compound & space group & case & method & remark & result \\
\hline
the reaction 31/4 RhSi(s) + Rh(Me-amd)(CO)2(g) → 7/4 Rh5Si3(s) + 1/2 Si3N4(s) + SiO2(s) + 15/4 C(s) + 9/4 CH4(g) & - & Me-amd: N,N'-dimethylacetamidinate & r2SCAN+rVV10//rev-vdW-DF2 & this method missed its lab check, putting depositions too far uphill & electronic reaction energy -10.65 eV; reaction free energy with each gas at 1 bar (200 °C) -10.82 eV; reaction free energy with each gas at 1 bar (300 °C) -10.84 eV; reaction free energy with each gas at 1 bar (400 °C) -10.84 eV \\
a-SiO2 (4.1 OH/nm²) & - & surface O atom (bonded to Si, and to Si of the adsorbate; 0.4 Å below the adsorbate-free surface's top heavy atom) beside the adsorbed product of the step O-SiCl3* + H2O → O-SiCl2(OH)* + HCl (earlier: SiCl4 binds at O-H and loses Cl as HCl), surface coverage 0.69 nm⁻² & r2SCAN on r2SCAN+rVV10 geometries & one small patch, and a learned potential made the glass; the surface is metastable, as it has a lower form; the product may have lower forms & Bader charge of O (ground state) -1.61 e; Bader charge of O (with the core hole, counting its charge) -0.90 e \\
tetragonal Rh2CaGe2 & I4/mmm & grain-boundary-free, perfectly rough surfaces (p = 0), orientationally averaged & r2SCAN + spin-orbit coupling + a Boltzmann size-effect model & not checked against measurements; its bulk resistivity comes from a calculation that missed its lab check & square-wire resistivity at 295 K (5 nm wide) 52.1 μΩ cm; square-wire resistivity at 295 K (10 nm wide) 33.1 μΩ cm; square-wire resistivity at 295 K (20 nm wide) 23.4 μΩ cm; square-wire resistivity at 295 K (50 nm wide) 17.6 μΩ cm \\
amorphous InGaZnO4 & - & O atom (bonded to 2 Ga and 1 Zn at 1.84 to 1.97 Å), defect-free, quenched sample 2 & r2SCAN meta-GGA & such values missed their lab check; a learned potential made the glass & quadrupole coupling C_Q of ¹⁷O -4.85 MHz; field-gradient asymmetry η 0.80 \\
hexagonal TaN (tantalum(III) nitride) & P-6m2 & unsupported 0.51-nm-thick nanosheet with (10-10) faces, made, 4 atomic planes, top and bottom surfaces differ, upper one terminated by Ta & PBEsol on rescaled r2SCAN geometries & not checked against measurements & excess energy over the bulk crystal (0 K) 0.789 eV/atom; excess energy per nominal surface area (0 K) 3.01 J/m² \\
Pt5/Pt(111) & - & adsorption only, no surface reaction & RPBE & the same calculation in r2SCAN+rVV10 missed its lab check & energy of the heaped or upright form less the flat-lying form 0.41 eV \\
clean TiN(100) vs. a-SiO2 with 4.1 OH/nm² & - & initial uptake of TiCl4 after the inhibitor bis(dimethylamino)dimethylsilane (100 Pa; a full layer wherever it stays), 10 Pa precursor partial pressure & transition-state theory on r2SCAN+rVV10 (no better than guessing on published processes) & this method missed its lab check on sticking probabilities; first steps on ideal surfaces, not a film's selectivity; one patch of a glass that a learned potential made; the slab has a lower form; this approach missed its lab check on selectivity; uptake on SiO2 may be too high; uptake on TiN(100) may be too high & log10 of the uptake rate on TiN(100) over that on SiO2 (150 °C) 3.2; log10 of the uptake rate on TiN(100) over that on SiO2 (250 °C) 3.5; log10 of the uptake rate on TiN(100) over that on SiO2 (350 °C) 3.6 \\
4H-carborundum & - & aluminum incorporated on the silicon sublattice neighboring a fluorine interstitial defect, 4H polytype, charge 0, Cs symmetry, local vibrational mode: the 4th highest of 4, mostly of atoms other than the defect's F and Al, in a phonon gap & r2SCAN meta-GGA & its lab check passed, but had no case like this & isotope shift of the harmonic wavenumber (¹³C in place of ¹²C at a C 2.36 Å from the defect's Al) -19.3 cm-1 \\
an extra Co atom in fluorosilicate glass (SiOF) with 7% F & - & charge +1, Fermi level at mid-gap, mean over cells' lowest sites & r2SCAN+rVV10 on r2SCAN geometries & not checked against measurements; the glass is a bond-switching model & solution energy (against bulk Co) 2.56 eV; solution energy (against a free Co atom) -2.33 eV \\
2H-aluminium nitride & - & cobalt incorporated on the aluminum sublattice, energetically preferred configuration in each charge state & HSE06 hybrid DFT & not checked against measurements & relaxation volume (charge +1, Fermi level at the valence band top) 1.2 Å³; relaxation volume (charge +1, Fermi level at the conduction band bottom) 8.2 Å³; slope of the formation energy with tensile biaxial strain in the (001) plane (charge +1, Fermi level at the valence band top) 77 meV/%; slope of the formation energy with tensile strain under uniaxial stress along [100] (charge +1, Fermi level at the valence band top) 27 meV/% \\
amorphous indium zinc oxide with an atomic In:Zn ratio of 1:2 & - & In atom (neighbours O at 2.09, 2.16, 2.17 and 2.17 Å; nearest metal Zn at 2.99 Å; 1.67 Å from the defect) with the most spin in its sphere at an O vacancy (charge +1; the missing O was bonded to 2 In and 2 Zn; nearest metals In at 1.7 Å, Zn at 2.2 Å, Zn at 2.5 Å, In at 2.6 Å and Zn at 2.9 Å) & r2SCAN meta-GGA & not checked against measurements; a learned potential made the glass; it may ionize in a larger cell; this method's Ga and In couplings were 30 to 70% too small in two measured radicals; the isotropic part lacks core polarization; this form is never the stable one in HSE06 & isotropic ¹¹⁵In hyperfine coupling 2645 MHz; principal ¹¹⁵In hyperfine value (smallest in size) 2559 MHz; principal ¹¹⁵In hyperfine value (middle in size) 2561 MHz; principal ¹¹⁵In hyperfine value (largest in size) 2814 MHz \\
the reaction CH3CHCH3* → CH3CCH3* + H* on Si-terminated tetragonal WSi2(112) & - & - & r2SCAN+rVV10//rev-vdW-DF2 & the same calculation in rev-vdW-DF2 missed its lab check; the barrier may be too low, as DFT didn't follow the whole path & activation barrier from the adsorbed reactant 1.62 eV \\
CH4 adsorbed on Si-terminated ZrSi2(021) (axes c < a < b) & - & - & rev-vdW-DF2 & - & C-H bond length within the adsorbate 1.10 Å \\
amorphous Ga2O3 (a-Ga2O3) & - & Ga atom (neighbours O at 1.88, 1.91, 1.97 and 1.98 Å; H at 1.61 Å; nearest metal Ga at 2.83 Å; 1.61 Å from the defect) at an O vacancy holding one H (charge 0; as H on metal; the missing O was bonded to 3 Ga; nearest metals Ga at 1.7 Å, Ga at 1.8 Å, Ga at 2.1 Å, Ga at 3.4 Å and Ga at 3.4 Å) & r2SCAN meta-GGA & a learned potential made the glass; this form is never the stable one in HSE06 & net s spin on the atom (in its PAW sphere) 0.026 electrons; net p spin on the atom (in its PAW sphere) 0.029 electrons; net d spin on the atom (in its PAW sphere) 0.007 electrons \\
HfO2 & Pca21 & vacancy of Hf, net spin 1 μB at charge -3 and 0 μB at charge -4, in a metastable form at charge -4 & HSE06 hybrid DFT & one charge is never the lowest (negative U) & transition level above valence band (-3/-4) 1.91 eV; transition level below conduction band (-3/-4) 4.18 eV \\
Si2H6* dissociation into SiH3SiH2* + H* on the Ru(0001) surface at an acac coverage of 1.9 nm⁻² & - & 1.59 nm² cell, acac: acetylacetonate & harmonic transition-state theory on rev-vdW-DF2 & this method missed its lab check on clean surfaces' barriers; an adsorbate has partly split; it may split as it lands & log10 of the forward rate constant in s⁻¹ (200 °C) 13.0; log10 of the forward rate constant in s⁻¹ (300 °C) 13.1; log10 of the forward rate constant in s⁻¹ (400 °C) 13.1 \\
unimolecular decomposition of GaBrI(g) to GaI(g) and Br(g) & - & - & r2SCAN-D4//ωB97X-D3(BJ) & not checked against measurements & bond dissociation energy at 0 K 1.91 eV \\
aqueous cleavage of the Ga-O bond of [Ga(OH)3-OSi(OH)3]⁻ (a cluster model of a silicate of Ga) by HF with H3O⁺ & - & explicit solvation by 3 extra waters, 1 molar etchant in preassociated form, bond from metal to entering group formed first & PBE0-D3(BJ)/SMD//B3LYP-D4 & this method missed its lab check; includes the metal's uptake of water; the metal may hold too few waters; forms with a further bridge, which can be much lower, were left out & Gibbs energy of the reactant complex relative to the separated reactants (25 °C) -48.5 kJ/mol; Gibbs energy of the first transition state relative to the separated reactants (Ga-F forms, 25 °C) -18.2 kJ/mol; Gibbs energy of the first intermediate relative to the separated reactants (with the bond whole and a new group other than water on the metal, 25 °C) -53.3 kJ/mol; Gibbs energy of the second transition state relative to the separated reactants (H transfer, 25 °C) -44.5 kJ/mol; Gibbs energy of the second intermediate relative to the separated reactants (with the bond whole and a new group other than water on the metal, 25 °C) -43.3 kJ/mol; Gibbs energy of the third transition state relative to the separated reactants (Ga-O breaks, 25 °C) -28.8 kJ/mol \\
isolated system of one neutral lithium atom and one neutral vanadium atom & - & spin-polarized (unrestricted), lowest state found & scalar-relativistic CCSD(T) & unlike r2SCAN's & net number of unpaired spins (1.4 Å apart) 4; net number of unpaired spins (1.5 Å apart) 4 \\
non-crystalline AlF3 & - & reaction Al* + 3 F* + HBr(g) → Al vacancy + AlF2Br(g) + HF(g) at a top Al atom (originally bonded to 5 F), 1.39 nm² surface cell & RPBE//r2SCAN+rVV10 & r2SCAN+rVV10 missed its lab check on which materials etch; one site of one small amorphous model & overall reaction energy per atom removed 2.62 eV \\
gaseous HfO(OH)2 & - & name: dihydroxooxohafnium & ωB97M-V without VV10//ωB97X-D3(BJ) & - & dipole moment 3.36 D \\
Cs interstitial in a-InGaZnO4 & - & Fermi level in the centre of the gap & r2SCAN+rVV10 on r2SCAN geometries & not checked against measurements; a learned potential made the glass & most stable charge state 1 e \\
cubic Al3Sc (scandium trialuminide) & Pm-3m & diffusion of interstitial chlorine, p(HCl) = p(H2) = 1 bar, assuming a dilute solution and no compound formation & PBEsol + harmonic transition-state theory on rescaled r2SCAN geometries and vibrations & not checked against measurements & log10 of the permeability in atoms/(m s) (100 °C) -42.3; log10 of the permeability in atoms/(m s) (400 °C) -15.6; log10 of the permeability in atoms/(m s) (800 °C) -3.1 \\
Sr/Ti co-substituted wurtzite GaN with cation-site fractions of 4.17% Sr and 4.17% Ti & - & 0 GPa, Ga44Sr2Ti2N48 quasirandom supercell, single configuration & r2SCAN+rVV10 & - & density 5.954 g/cm³; effective polar phonon frequency (perpendicular to c) 537 cm-1; effective polar phonon frequency (along c) 509 cm-1 \\
amorphous Al2O3 with 7.2 F per nm² & - & surface Al atom (bonded to F and 3 O; 1.6 Å below the adsorbate-free surface's top heavy atom) beside intact adsorbed AlCl3, coverage 0.90 per nm² & HSE06 ΔSCF on r2SCAN+rVV10 geometries & its lab check passed, but had no case like this; one small patch, and a learned potential made the glass; the surface is metastable, as it has a lower form; a bond of the surface opens & core-level Al 2p3/2 binding-energy shift (relative to the substrate's own line) -0.17 eV \\
*CH3CH(CH2)OH → *CH3CH(CH)OH + *H over Co(0001) & - & - & RPBE//rev-vdW-DF2 & - & activation barrier from the adsorbed reactant 0.60 eV \\
bare W(110) surface & - & Mo(CO)6 adsorbed on a full inhibitor layer of methanesulfonic acid (bound by MeSO3H → CH3SO3* + ½ H2; 6.1 per nm²), 1.48 nm² supercell & r2SCAN+rVV10 & not checked against measurements & molecular adsorption energy (negative if bound) -0.37 eV \\
amorphous Si3N4 surface with 4.3 NH2 and 4.3 NH groups per nm² & - & C atom (in C3H9Si; bonded to 3 H and Si; one of 3 alike) of the adsorbed product of the step N-H* + SiMe3(NMe2) → N-SiMe3* + HNMe2, surface coverage 0.86 nm⁻² & HSE06 ΔSCF on r2SCAN+rVV10 geometries & not checked against measurements; one small patch, and a learned potential made the glass; the surface is metastable, as it has a lower form; the product may have lower forms & core-level C 1s binding-energy shift (relative to C bonded to 3 H and Si in gaseous SiMe3(NMe2)) -1.34 eV \\
non-crystalline TiO2 & - & reaction Ti-O + H2O → Ti-OH + H-O of one molecule with one Ti-O bond, one bond chosen for a low-lying TS, d(Ti–O) = 1.92 Å, ∠Ti–O–Ti = 105° and 114° from this bond, 5 O on the attacked Ti, 3 Ti on the leaving O & rev-vdW-DF2 on r2SCAN+rVV10 geometries & the same calculation in r2SCAN+rVV10 missed its lab check on reaction energies; a learned potential made the glass; other bonds change too; the search is unsure in glasses with a metal; the attacked bond doesn't fully break & reaction energy (from the free gas and the empty glass, negative if favourable) -0.37 eV \\
B/Gd co-substituted wurtzite AlN with cation-site fractions of 16.7% B and 16.7% Gd & - & 0 GPa, Al32B8Gd8N48 quasirandom supercell, single configuration & r2SCAN+rVV10 & this method missed its lab check & electromechanical coupling kt² 7.1 % \\
α-titanium & - & aluminum at a substitutional site & r2SCAN meta-GGA & the same calculation in PBEsol missed its lab check & lowest principal value of the elastic dipole (positive if it expands the crystal) -2.1 eV; middle principal value of the elastic dipole (positive if it expands the crystal) -2.1 eV; highest principal value of the elastic dipole (positive if it expands the crystal) -0.9 eV \\
wurtzite ZnO & P63mc & Pt on Zn's site, charge +1, spin 1/2, about Cs symmetry, nucleus: Zn with 4 O at 1.96 to 2.01 Å, 3.05 Å from the atom with the most spin, mean of 2 alike & PBEsol on HSE06 geometries & - & quadrupole coupling eQVzz/h of ⁶⁷Zn 8.15 MHz; net spin on the atom (in its Voronoi cell) 0.014 electrons \\